First-principles data

According to r2SCAN+rVV10, a C atom (bonded to 3 H and C; one of 4 alike) of intact adsorbed Zr(NEtMe)4 on hydroxyl-terminated α-Al2O3(0001) at a bridging OH coverage of 15.3 nm⁻² (coverage 0.73 × 10¹⁴ cm⁻²) has a bonded C–H distance of 1.09 Å, a C–C bond length of 1.53 Å and a height relative to the topmost heavy atom of the surface before adsorption of 3.1 Å.
According to r2SCAN+rVV10, a C atom (in a molecule with no bond to the surface; bonded to 2 H, N and C; one of 2 alike) of intact adsorbed trimethyl(pyrrolidino)silane on a-SiO2 with OH coverage of 4.1 nm⁻² (coverage 0.69 × 10¹⁴ cm⁻²) (remark: one small patch, and a learned potential made the glass; the surface is metastable, as it has a lower form; at best metastable, as a reacted form is lower) has a bonded C–H distance of 1.09 Å, a bonded C–N distance of 1.50 Å, a C–C bond length of 1.54 Å and a height relative to the topmost heavy atom of the surface before adsorption of -0.1 Å.
At the r2SCAN+rVV10 level, a C atom (bonded to H and 2 C; one of 3 alike) of intact adsorbed pyridine on monoclinic HfO2(-111) fluorinated to 18.3 F atoms/nm² (coverage 0.76 × 10¹⁴ cm⁻²) (remark: the surface is metastable, as it has a lower form; a bond of the surface opens) shows a bonded C–H distance of 1.08 Å, a minimum bond distance r_min(C–C) of 1.38 Å, a largest bond length d(C–C) of 1.39 Å and a height relative to the topmost heavy atom of the surface before adsorption of 2.2 Å.
At the r2SCAN+rVV10 level, a C atom (bonded to 3 H and C) of intact adsorbed acetic acid on bare NiAl(110) (coverage 1.08 per nm²) (remark: at best metastable, as a reacted form is lower) shows a bonded C–H distance of 1.09 Å, a C–C bond length of 1.49 Å and a height relative to the topmost heavy atom of the surface before adsorption of 4.5 Å.
At the r2SCAN+rVV10 level, a C atom (in CH3Al; bonded to 3 H and Al) of the adsorbed product of the step O-H* + O-AlMe2* → (O)2AlMe* + CH4 (earlier: AlMe3 monomer binds at O-H and loses Me as CH4) on a-InGaZnO4 with OH coverage of 6.9 nm⁻² (coverage 0.86 × 10¹⁴ cm⁻²) (remark: one small patch, and a learned potential made the glass; the surface is metastable, as it has a lower form; the product may have lower forms) shows a bonded C–H distance of 1.09 Å, a bonded C–Al distance of 1.94 Å and a height relative to the topmost heavy atom of the surface before adsorption of 0.8 Å.
At the r2SCAN+rVV10 level, a C atom (bonded to H, O and C, and to N of the surface) of intact adsorbed MeCHO on amorphous Si3N4 surface with 4.3 NH2 and 4.3 NH groups per nm² (coverage 0.86 × 10¹⁴ cm⁻²) (remark: one small patch, and a learned potential made the glass; the surface is metastable, as it has a lower form; at best metastable, as a reacted form is lower) shows a bonded C–H distance of 1.09 Å, a bonded C–O distance of 1.39 Å, a C–C bond length of 1.51 Å, a C(adsorbate)-N(surface) bond distance of 1.53 Å and a height relative to the topmost heavy atom of the surface before adsorption of 0.0 Å.
At the r2SCAN+rVV10 level, a C atom (bonded to H, O and 2 C) of intact adsorbed iPrOH on clean, distorted cubic TaN(100) surface (coverage 0.65 × 10¹⁴ cm⁻²) (remark: the thin slab distorts; the surface is metastable, as it has a lower form) shows a bonded C–H distance of 1.10 Å, a bonded C–O distance of 1.46 Å, a C–C bond length of 1.51 Å and a height relative to the topmost heavy atom of the surface before adsorption of 2.5 Å.
At the r2SCAN+rVV10 level, a C atom (bonded to 3 H and Si; one of 3 alike) of intact adsorbed SiMe3(NMe2) on hydroxylated monoclinic ZrO2(-111), with 4.5 bridging OH per nm² (coverage 0.75 per nm²) (remark: a bond of the surface opens) shows a bonded C–H distance of 1.09 Å, a bonded C–Si distance of 1.87 Å and a height relative to the topmost heavy atom of the surface before adsorption of 2.1 Å.
At the r2SCAN+rVV10 level, a C atom (bonded to H, 2 C and Hf; one of 10 alike) of intact adsorbed HfCp2Me2 on Ru(0001), with a quarter layer of O in hcp hollows (2×2) (coverage 0.99 per nm²) (remark: at best metastable, as a reacted form is lower) shows a bonded C–H distance of 1.08 Å, a minimum bond distance r_min(C–C) of 1.41 Å, a largest bond length d(C–C) of 1.42 Å, a bonded C–Hf distance of 2.48 Å and a height relative to the topmost heavy atom of the surface before adsorption of 3.7 Å.
According to r2SCAN+rVV10, a C atom (in C3H9Si; bonded to 3 H and Si; one of 3 alike) of reacted SiHMe3 (split into C3H9Si (on Co) and H (on Co and Si)) on CoSi2(111) (bare, Si-Co-Si termination) (coverage 0.91 × 10¹⁴ cm⁻²) (remark: other products may be lower) has a bonded C–H distance of 1.09 Å, a bonded C–Si distance of 1.89 Å and a height relative to the topmost heavy atom of the surface before adsorption of 2.8 Å.
According to r2SCAN+rVV10, a C atom (in C5HF6O2, which has no bond to the surface; bonded to H and 2 C) of reacted hexafluoroacetylacetone (enol) (split into C5HF6O2 (with no bond to the surface) and H (on N)) on amorphous Si2N2O with 1.7 NH2, 3.4 OH and 3.4 NH per nm² (coverage 0.85 × 10¹⁴ cm⁻²) (remark: one small patch, and a learned potential made the glass; the surface is metastable, as it has a lower form; other products may be lower) has a bonded C–H distance of 1.08 Å, a minimum bond distance r_min(C–C) of 1.39 Å, a largest bond length d(C–C) of 1.41 Å and a height relative to the topmost heavy atom of the surface before adsorption of 1.8 Å.
At the r2SCAN+rVV10 level, a C atom (bonded to 3 H and C; one of 2 alike) of gaseous bis(ethylcyclopentadienyl)ruthenium (Ru(EtCp)2) (isolated molecule) shows a bonded C–H distance of 1.09 Å and a C–C bond length of 1.52 Å.
At the r2SCAN+rVV10 level, a C atom (bonded to H, 2 C and Ru; one of 5 alike) of intact adsorbed RuCpEt(CO)2 on bare Mo(110) (coverage 0.89 per nm²) shows a bonded C–H distance of 1.08 Å, a minimum bond distance r_min(C–C) of 1.42 Å, a largest bond length d(C–C) of 1.43 Å, a bonded C–Ru distance of 2.25 Å and a height relative to the topmost heavy atom of the surface before adsorption of 3.5 Å.
At the PBEsol at r2SCAN's lattice level, the H-C pair (H_i–C_O) in ZrHfO4 [Pc, #7] (polar o-phase, alternating Hf/Zr (001) layers, q = -1, 4-coordinate O site, defect point group C1) shows a C–H bond length at the defect of 1.118 Å.
According to r2SCAN+rVV10, a C atom (in C2H3O2; bonded to 3 H and C) of reacted acetic acid (split into C2H3O2 (on Y) and H (on O)) on Y2O3(111) (bixbyite, clean surface) (coverage 0.52 × 10¹⁴ cm⁻²) (remark: other products may be lower) has a bonded C–H distance of 1.09 Å, a C–C bond length of 1.50 Å and a height relative to the topmost heavy atom of the surface before adsorption of 2.8 Å.
At the r2SCAN+rVV10 level, a C atom (bonded to H and 3 C; one of 3 alike) of gaseous tris(isopropylcyclopentadienyl)lanthanum (La(iPrCp)3) (isolated-molecule calculation) shows a bonded C–H distance of 1.10 Å, a minimum bond distance r_min(C–C) of 1.51 Å and a largest bond length d(C–C) of 1.53 Å.
At the r2SCAN+rVV10 level, a C atom (bonded to 3 H and O; one of 3 alike) of gaseous trimethoxoaluminium (Al(OMe)3) (isolated-molecule calculation) shows a bonded C–H distance of 1.09 Å and a bonded C–O distance of 1.41 Å.
At the r2SCAN+rVV10 level, a C atom (bonded to H and 2 C, and to Ir of the surface) of intact adsorbed hexafluoroacetylacetone (enol) on adsorbate-free Ir(111) (coverage 0.98 × 10¹⁴ cm⁻²) shows a bonded C–H distance of 1.09 Å, a minimum bond distance r_min(C–C) of 1.44 Å, a largest bond length d(C–C) of 1.49 Å, a C(adsorbate)-Ir(surface) bond distance of 2.16 Å and a height relative to the topmost heavy atom of the surface before adsorption of 2.2 Å.
At the r2SCAN+rVV10 level, a C atom (bonded to H and 2 C) of intact adsorbed benzene on pristine NiSi(010) in the Pnma setting with b as the smallest lattice parameter (coverage 0.89 × 10¹⁴ cm⁻²) (remark: the thin slab distorts; the surface is metastable, as it has a lower form) shows a bonded C–H distance of 1.09 Å, a minimum bond distance r_min(C–C) of 1.41 Å, a largest bond length d(C–C) of 1.42 Å and a height relative to the topmost heavy atom of the surface before adsorption of 2.1 Å.
According to r2SCAN+rVV10, a C atom (bonded to H and 2 C) of gaseous N,N'-dimethyl-2,4-pentanediimine (enamine) (Hnacnac) (isolated molecule) has a bonded C–H distance of 1.08 Å, a minimum bond distance r_min(C–C) of 1.38 Å and a largest bond length d(C–C) of 1.43 Å.
At the r2SCAN+rVV10 level, a C atom (bonded to 3 H and C) of intact adsorbed BuNH2 on Cl-terminated Si(100)-(2×1) (one Cl per dimer atom) (coverage 0.85 × 10¹⁴ cm⁻²) shows a bonded C–H distance of 1.09 Å, a C–C bond length of 1.52 Å and a height relative to the topmost heavy atom of the surface before adsorption of 3.2 Å.
According to r2SCAN+rVV10, a C atom (bonded to H, N and 2 C; one of 4 alike) of gaseous bis(N,N'-diisopropylacetamidinato)magnesium (Mg(iPr-amd)2) (isolated-molecule calculation) has a bonded C–H distance of 1.10 Å, a bonded C–N distance of 1.45 Å, a minimum bond distance r_min(C–C) of 1.52 Å and a largest bond length d(C–C) of 1.53 Å.
According to DFT-PBEsol, the H-C pair (H_i–C_N) in h-BN (at the experimental lattice parameters, charge state 0, C_3v symmetry) has a C–H bond length at the defect of 1.122 Å.